First-principles data

ZrTiGe2Sb2 (#99)
functional: r2SCAN meta-GGA
density of states within about 0.2 eV of the Fermi level: 0.379 states/eV per atom
Drude plasma energy (mean over directions): 4.071 eV
Drude plasma energy (in the basal plane): 4.729 eV
resistivity times mean free path, ρλ (mean over directions): 18.69 10⁻¹⁶ Ω m²
resistivity times mean free path, ρλ (in the basal plane): 13.97 10⁻¹⁶ Ω m²

GdSnAl3 (#107), lattice parameters set to GdGaAl3 values
functional: r2SCAN meta-GGA
density of states within about 0.2 eV of the Fermi level: 0.399 states/eV per atom
spin polarisation near the Fermi level: 17.50 %
largest spin moment on one atom: 7.170 μB

TaNb3 (P2/m)
functional: r2SCAN meta-GGA
density of states within about 0.2 eV of the Fermi level: 1.409 states/eV per atom
mean Fermi velocity: 4.242 10⁵ m/s
Drude plasma energy (mean over directions): 8.021 eV
resistivity times mean free path, ρλ (mean over directions): 4.640 10⁻¹⁶ Ω m²

MgAuAgIn (#216)
functional: DFT-LDA
density of states within about 0.2 eV of the Fermi level: 0.241 states/eV per atom
mean Fermi velocity: 12.81 10⁵ m/s

ZrNbWPd (#71), +2% uniaxial deformation along [010], cell otherwise fixed
functional: r²SCAN+D3(BJ)-ATM
density of states within about 0.2 eV of the Fermi level: 0.804 states/eV per atom
energy relative to the unstrained cell: 5.079 meV/atom
uniaxial stress, positive in tension: 4.589 GPa

CaZrBi2 (#166), -2.4% axial strain in the [1-100] direction
functional: HSE06 hybrid DFT
density of states within about 0.2 eV of the Fermi level: 0.192 states/eV per atom
mean Fermi velocity: 6.503 10⁵ m/s
energy relative to the unstrained cell: 3.040 meV/atom
uniaxial stress, positive in tension: -1.373 GPa

Pt5Au (#123)
functional: DFT-LDA
density of states within about 0.2 eV of the Fermi level: 1.431 states/eV per atom

CrB-type YCo (#63)
functional: MS-B86bl
density of states within about 0.2 eV of the Fermi level: 0.996 states/eV per atom
mean Fermi velocity: 1.776 10⁵ m/s

DyY2Si6 (#166)
functional: WC
remark: doubtful: the run may have ended in a false, metastable or unconverged electronic or spin state
density of states within about 0.2 eV of the Fermi level: 3.084 states/eV per atom
largest spin moment on one atom: 0.000 μB

Ti3Sn (#221), -0.5% axial strain in the [111] direction
functional: WC
density of states within about 0.2 eV of the Fermi level: 1.496 states/eV per atom

Zr3TiP2Te4 (#6), lattice parameters set to Zr3TiP2Se4 values
functional: HSE06+D3(BJ)
density of states within about 0.2 eV of the Fermi level: 0.346 states/eV per atom

LaPdMnGe2 (#119), at 5 GPa
functional: r2SCAN meta-GGA
density of states within about 0.2 eV of the Fermi level: 0.308 states/eV per atom
spin polarisation near the Fermi level: 12.99 %
largest spin moment on one atom: 3.899 μB

Hf2Pd3Ag (P4mm)
functional: DFT (PBEsol)
density of states within about 0.2 eV of the Fermi level: 0.357 states/eV per atom
shear modulus (Hill average): 62.76 GPa
Young's modulus (Hill average): 167.5 GPa
elastic constant C11: 213.6 GPa
elastic constant C12: 164.9 GPa
elastic constant C13: 121.3 GPa

ZrCoNiZn (F-43m), -0.5% uniaxial strain along [111]
functional: r2SCAN meta-GGA
density of states within about 0.2 eV of the Fermi level: 0.813 states/eV per atom
mean Fermi velocity: 3.114 10⁵ m/s
energy relative to the unstrained cell: 0.220 meV/atom
uniaxial stress, positive in tension: -1.063 GPa

BaRhGa (P4/nmm), on the lattice of SrRhGa
functional: DFT-LDA
density of states within about 0.2 eV of the Fermi level: 0.477 states/eV per atom

BaPd2P2 (#123)
functional: r2SCAN meta-GGA
density of states within about 0.2 eV of the Fermi level: 0.245 states/eV per atom
Drude plasma energy (mean over directions): 4.468 eV
Drude plasma energy (in the basal plane): 4.879 eV
Drude plasma energy (along c): 3.504 eV
resistivity times mean free path, ρλ (mean over directions): 22.16 10⁻¹⁶ Ω m²
resistivity times mean free path, ρλ (in the basal plane): 18.44 10⁻¹⁶ Ω m²